Computed values

formula, symmetry, theory, result
ErHgTl, P63mc, DFT-r2SCAN, "ρ_ph(300 K) along the best-conducting direction (r2SCAN) 33.17 μΩ-cm; r2SCAN electrical resistivity anisotropy ratio (max/min) 3.24; phonon-limited resistivity at 77 K from the Ziman formula (r2SCAN) 9.92 μΩ-cm; phonon-limited temperature coefficient of resistivity α (r2SCAN, 300 K) 0.339 % per K; τ_Drude(300 K) 23.3 fs; unscreened plasma frequency ω_p from the r²SCAN functional 2.21 eV"
Ti4ZnB6, No. 65, DFT-r2SCAN, "ρ_ph(300 K) along the best-conducting direction (r2SCAN) 15.38 μΩ-cm; r2SCAN electrical resistivity anisotropy ratio (max/min) 2.09; phonon-limited resistivity at 77 K from the Ziman formula (r2SCAN) 0.82 μΩ-cm; phonon-limited temperature coefficient of resistivity α (r2SCAN, 300 K) 0.519 % per K; Drude mean free time of electrons at room temperature from the r2SCAN functional 29.4 fs; unscreened plasma frequency ω_p from the r²SCAN functional 2.98 eV"
Hf3BeB5, P-62m, DFT-r2SCAN, "ρ_ph(300 K) along the best-conducting direction (r2SCAN) 7.58 μΩ-cm; r2SCAN electrical resistivity anisotropy ratio (max/min) 1.42; phonon-limited resistivity at 77 K from the Ziman formula (r2SCAN) 0.76 μΩ-cm; phonon-limited temperature coefficient of resistivity α (r2SCAN, 300 K) 0.483 % per K; Drude mean free time of electrons at room temperature from the r2SCAN functional 22.5 fs; unscreened plasma frequency ω_p from the r²SCAN functional 5.09 eV"
Y4Be4Al3Si, P-6m2, DFT-r2SCAN, "ρ_ph(300 K) along the best-conducting direction (r2SCAN) 45.76 μΩ-cm; r2SCAN electrical resistivity anisotropy ratio (max/min) 1.03; phonon-limited resistivity at 77 K from the Ziman formula (r2SCAN) 6.73 μΩ-cm; phonon-limited temperature coefficient of resistivity α (r2SCAN, 300 K) 0.377 % per K; Drude mean free time of electrons at room temperature from the r2SCAN functional 5.4 fs; unscreened plasma frequency ω_p from the r²SCAN functional 4.41 eV"
Zr2NiAs2, No. 194, DFT-r2SCAN, "ρ_ph(300 K) along the best-conducting direction (r2SCAN) 40.24 μΩ-cm; r2SCAN electrical resistivity anisotropy ratio (max/min) 1.08; phonon-limited resistivity at 77 K from the Ziman formula (r2SCAN) 7.01 μΩ-cm; phonon-limited temperature coefficient of resistivity α (r2SCAN, 300 K) 0.358 % per K; τ_Drude(300 K) 22.2 fs; unscreened plasma frequency ω_p from the r²SCAN functional 2.31 eV"
Pt2MoO4, No. 15, DFT-r2SCAN, "ρ_ph(300 K) along the best-conducting direction (r2SCAN) 5.70 μΩ-cm; r2SCAN electrical resistivity anisotropy ratio (max/min) 147.34; phonon-limited resistivity at 77 K from the Ziman formula (r2SCAN) 1.61 μΩ-cm; phonon-limited temperature coefficient of resistivity α (r2SCAN, 300 K) 0.362 % per K; Drude mean free time of electrons at room temperature from the r2SCAN functional 32.1 fs; unscreened plasma frequency ω_p from the r²SCAN functional 4.21 eV"
LaN2, No. 15, DFT-r2SCAN, "ρ_ph(300 K) along the best-conducting direction (r2SCAN) 17.72 μΩ-cm; r2SCAN electrical resistivity anisotropy ratio (max/min) 3.92; phonon-limited resistivity at 77 K from the Ziman formula (r2SCAN) 3.40 μΩ-cm; relative temperature coefficient of the electron-phonon resistivity, d(ln ρ)/dT, at room temperature 0.393 % per K; Drude mean free time of electrons at room temperature from the r2SCAN functional 8.2 fs; unscreened plasma frequency ω_p from the r²SCAN functional 4.96 eV"
ScTi3B6C, No. 160, DFT-r2SCAN, "ρ_ph(300 K) along the best-conducting direction (r2SCAN) 10.25 μΩ-cm; r2SCAN electrical resistivity anisotropy ratio (max/min) 1.19; phonon-limited resistivity at 77 K from the Ziman formula (r2SCAN) 0.25 μΩ-cm; phonon-limited temperature coefficient of resistivity α (r2SCAN, 300 K) 0.559 % per K; τ_Drude(300 K) 32.1 fs; unscreened plasma frequency ω_p from the r²SCAN functional 3.75 eV"
ScZr2N3, No. 186, DFT-r2SCAN, "ρ_ph(300 K) along the best-conducting direction (r2SCAN) 23.80 μΩ-cm; r2SCAN electrical resistivity anisotropy ratio (max/min) 1.49; phonon-limited resistivity at 77 K from the Ziman formula (r2SCAN) 1.66 μΩ-cm; phonon-limited temperature coefficient of resistivity α (r2SCAN, 300 K) 0.486 % per K; Drude mean free time of electrons at room temperature from the r2SCAN functional 23.3 fs; unscreened plasma frequency ω_p from the r²SCAN functional 2.63 eV"
DyGaSb2, No. 20, DFT-r2SCAN, "ρ_ph(300 K) along the best-conducting direction (r2SCAN) 21.88 μΩ-cm; r2SCAN electrical resistivity anisotropy ratio (max/min) 8.14; resistivity due to phonon scattering at 77 K, calculated with Ziman's formula 5.92 μΩ-cm; phonon-limited temperature coefficient of resistivity α (r2SCAN, 300 K) 0.349 % per K; Drude mean free time of electrons at room temperature from the r2SCAN functional 12.2 fs; unscreened plasma frequency ω_p from the r²SCAN functional 3.60 eV"
fluorite-type PtAl2, Fm-3m, DFT-r2SCAN, "ρ_ph(300 K) along the best-conducting direction (r2SCAN) 6.92 μΩ-cm; r2SCAN electrical resistivity anisotropy ratio (max/min) 1.00; phonon-limited resistivity at 77 K from the Ziman formula (r2SCAN) 1.00 μΩ-cm; relative temperature coefficient of the electron-phonon resistivity, d(ln ρ)/dT, at room temperature 0.379 % per K; Drude mean free time of electrons at room temperature from the r2SCAN functional 10.6 fs; unscreened plasma frequency ω_p from the r²SCAN functional 8.17 eV"
Sc6Ti2N7, No. 225, DFT-r2SCAN, "ρ_ph(300 K) along the best-conducting direction (r2SCAN) 30.93 μΩ-cm; r2SCAN electrical resistivity anisotropy ratio (max/min) 1.00; resistivity due to phonon scattering at 77 K, calculated with Ziman's formula 2.11 μΩ-cm; phonon-limited temperature coefficient of resistivity α (r2SCAN, 300 K) 0.454 % per K; Drude mean free time of electrons at room temperature from the r2SCAN functional 11.1 fs; unscreened plasma frequency ω_p from the r²SCAN functional 3.78 eV"
ordered Zr0.25Ti0.75B2, No. 191, DFT-r2SCAN, "ρ_ph(300 K) along the best-conducting direction (r2SCAN) 5.92 μΩ-cm; r2SCAN electrical resistivity anisotropy ratio (max/min) 1.50; phonon-limited resistivity at 77 K from the Ziman formula (r2SCAN) 0.22 μΩ-cm; phonon-limited temperature coefficient of resistivity α (r2SCAN, 300 K) 0.543 % per K; Drude mean free time of electrons at room temperature from the r2SCAN functional 49.8 fs; unscreened plasma frequency ω_p from the r²SCAN functional 3.84 eV"
Sc2NH2, No. 164, DFT-r2SCAN, "ρ_ph(300 K) along the best-conducting direction (r2SCAN) 23.19 μΩ-cm; r2SCAN electrical resistivity anisotropy ratio (max/min) 1.16; phonon-limited resistivity at 77 K from the Ziman formula (r2SCAN) 1.39 μΩ-cm; phonon-limited temperature coefficient of resistivity α (r2SCAN, 300 K) 0.468 % per K; Drude mean free time of electrons at room temperature from the r2SCAN functional 12.6 fs; unscreened plasma frequency ω_p from the r²SCAN functional 3.90 eV"
CaAu2Si2, No. 139, DFT-r2SCAN, "ρ_ph(300 K) along the best-conducting direction (r2SCAN) 10.24 μΩ-cm; r2SCAN electrical resistivity anisotropy ratio (max/min) 1.55; phonon-limited resistivity at 77 K from the Ziman formula (r2SCAN) 2.41 μΩ-cm; phonon-limited temperature coefficient of resistivity α (r2SCAN, 300 K) 0.363 % per K; Drude mean free time of electrons at room temperature from the r2SCAN functional 11.2 fs; unscreened plasma frequency ω_p from the r²SCAN functional 5.70 eV"
ordered W0.8125Mo0.1875, No. 38, DFT-r2SCAN, ρ_ph(300 K) along the best-conducting direction (r2SCAN) 6.36 μΩ-cm
Ti6HgB8C, No. 160, DFT-r2SCAN, "ρ_ph(300 K) along the best-conducting direction (r2SCAN) 8.68 μΩ-cm; r2SCAN electrical resistivity anisotropy ratio (max/min) 6.44; phonon-limited resistivity at 77 K from the Ziman formula (r2SCAN) 1.25 μΩ-cm; phonon-limited temperature coefficient of resistivity α (r2SCAN, 300 K) 0.432 % per K; Drude mean free time of electrons at room temperature from the r2SCAN functional 39.9 fs; unscreened plasma frequency ω_p from the r²SCAN functional 3.19 eV"
Hf3BSe2, No. 194, DFT-r2SCAN, "ρ_ph(300 K) along the best-conducting direction (r2SCAN) 15.78 μΩ-cm; r2SCAN electrical resistivity anisotropy ratio (max/min) 4.77; phonon-limited resistivity at 77 K from the Ziman formula (r2SCAN) 3.05 μΩ-cm; phonon-limited temperature coefficient of resistivity α (r2SCAN, 300 K) 0.399 % per K; τ_Drude(300 K) 17.2 fs; unscreened plasma frequency ω_p from the r²SCAN functional 3.65 eV"
Na2Li2Zn15, No. 166, DFT-r2SCAN, ρ_ph(300 K) along the best-conducting direction (r2SCAN) 14.75 μΩ-cm
Li2BC9, Amm2, DFT-r2SCAN, "ρ_ph(300 K) along the best-conducting direction (r2SCAN) 4.16 μΩ-cm; r2SCAN electrical resistivity anisotropy ratio (max/min) 5.33; phonon-limited resistivity at 77 K from the Ziman formula (r2SCAN) 0.35 μΩ-cm; relative temperature coefficient of the electron-phonon resistivity, d(ln ρ)/dT, at room temperature 0.636 % per K; Drude mean free time of electrons at room temperature from the r2SCAN functional 44.4 fs; unscreened plasma frequency ω_p from the r²SCAN functional 4.05 eV"
LuHfN2, No. 123, DFT-r2SCAN, "ρ_ph(300 K) along the best-conducting direction (r2SCAN) 12.28 μΩ-cm; r2SCAN electrical resistivity anisotropy ratio (max/min) 1.14; phonon-limited resistivity at 77 K from the Ziman formula (r2SCAN) 1.48 μΩ-cm; phonon-limited temperature coefficient of resistivity α (r2SCAN, 300 K) 0.431 % per K; Drude mean free time of electrons at room temperature from the r2SCAN functional 8.0 fs; unscreened plasma frequency ω_p from the r²SCAN functional 6.77 eV"
LiN2, No. 166, DFT-r2SCAN, "ρ_ph(300 K) along the best-conducting direction (r2SCAN) 20.47 μΩ-cm; r2SCAN electrical resistivity anisotropy ratio (max/min) 11.55; phonon-limited resistivity at 77 K from the Ziman formula (r2SCAN) 2.45 μΩ-cm; phonon-limited temperature coefficient of resistivity α (r2SCAN, 300 K) 0.418 % per K; Drude mean free time of electrons at room temperature from the r2SCAN functional 9.6 fs; unscreened plasma frequency ω_p from the r²SCAN functional 4.17 eV"
ErHg2Cd, No. 225, DFT-r2SCAN, "ρ_ph(300 K) along the best-conducting direction (r2SCAN) 12.24 μΩ-cm; r2SCAN electrical resistivity anisotropy ratio (max/min) 1.00; phonon-limited resistivity at 77 K from the Ziman formula (r2SCAN) 2.79 μΩ-cm; phonon-limited temperature coefficient of resistivity α (r2SCAN, 300 K) 0.339 % per K; Drude mean free time of electrons at room temperature from the r2SCAN functional 10.4 fs; unscreened plasma frequency ω_p from the r²SCAN functional 6.21 eV"
Sc2O, No. 15, DFT-r2SCAN, "ρ_ph(300 K) along the best-conducting direction (r2SCAN) 41.85 μΩ-cm; r2SCAN electrical resistivity anisotropy ratio (max/min) 2.28; phonon-limited resistivity at 77 K from the Ziman formula (r2SCAN) 5.79 μΩ-cm; phonon-limited temperature coefficient of resistivity α (r2SCAN, 300 K) 0.406 % per K; Drude mean free time of electrons at room temperature from the r2SCAN functional 12.3 fs; unscreened plasma frequency ω_p from the r²SCAN functional 2.50 eV"
Ni2CuAl, I4/mmm, DFT-r2SCAN, "ρ_ph(300 K) along the best-conducting direction (r2SCAN) 2.69 μΩ-cm; r2SCAN electrical resistivity anisotropy ratio (max/min) 2.15; phonon-limited resistivity at 77 K from the Ziman formula (r2SCAN) 0.57 μΩ-cm; phonon-limited temperature coefficient of resistivity α (r2SCAN, 300 K) 0.373 % per K; Drude mean free time of electrons at room temperature from the r2SCAN functional 30.9 fs; unscreened plasma frequency ω_p from the r²SCAN functional 6.15 eV"
V5W5Si6, No. 8, DFT-r2SCAN, ρ_ph(300 K) along the best-conducting direction (r2SCAN) 122.24 μΩ-cm
Ni2Be2Si, No. 156, DFT-r2SCAN, "ρ_ph(300 K) along the best-conducting direction (r2SCAN) 9.93 μΩ-cm; r2SCAN electrical resistivity anisotropy ratio (max/min) 1.00; phonon-limited resistivity at 77 K from the Ziman formula (r2SCAN) 1.07 μΩ-cm; relative temperature coefficient of the electron-phonon resistivity, d(ln ρ)/dT, at room temperature 0.406 % per K; Drude mean free time of electrons at room temperature from the r2SCAN functional 11.7 fs; unscreened plasma frequency ω_p from the r²SCAN functional 6.47 eV"
Sr2AgO3, No. 71, DFT-r2SCAN, "ρ_ph(300 K) along the best-conducting direction (r2SCAN) 12.48 μΩ-cm; r2SCAN electrical resistivity anisotropy ratio (max/min) 714.06; phonon-limited resistivity at 77 K from the Ziman formula (r2SCAN) 3.10 μΩ-cm; phonon-limited temperature coefficient of resistivity α (r2SCAN, 300 K) 0.421 % per K; Drude mean free time of electrons at room temperature from the r2SCAN functional 17.8 fs; unscreened plasma frequency ω_p from the r²SCAN functional 2.72 eV"
HfTi3Ir4GeSb3, No. 115, DFT-r2SCAN, "ρ_ph(300 K) along the best-conducting direction (r2SCAN) 183.80 μΩ-cm; r2SCAN electrical resistivity anisotropy ratio (max/min) 1.52; phonon-limited resistivity at 77 K from the Ziman formula (r2SCAN) 29.36 μΩ-cm; phonon-limited temperature coefficient of resistivity α (r2SCAN, 300 K) 0.369 % per K; Drude mean free time of electrons at room temperature from the r2SCAN functional 7.0 fs; unscreened plasma frequency ω_p from the r²SCAN functional 1.84 eV"
Ti5HgB8, No. 187, DFT-r2SCAN, ρ_ph(300 K) along the best-conducting direction (r2SCAN) 13.88 μΩ-cm
MgZr2N3, No. 164, DFT-r2SCAN, "ρ_ph(300 K) along the best-conducting direction (r2SCAN) 49.03 μΩ-cm; r2SCAN electrical resistivity anisotropy ratio (max/min) 3.70; phonon-limited resistivity at 77 K from the Ziman formula (r2SCAN) 8.06 μΩ-cm; relative temperature coefficient of the electron-phonon resistivity, d(ln ρ)/dT, at room temperature 0.401 % per K; Drude mean free time of electrons at room temperature from the r2SCAN functional 3.9 fs; unscreened plasma frequency ω_p from the r²SCAN functional 4.39 eV"
Tb2ReC2, Pnma, DFT-r2SCAN, ρ_ph(300 K) along the best-conducting direction (r2SCAN) 40.88 μΩ-cm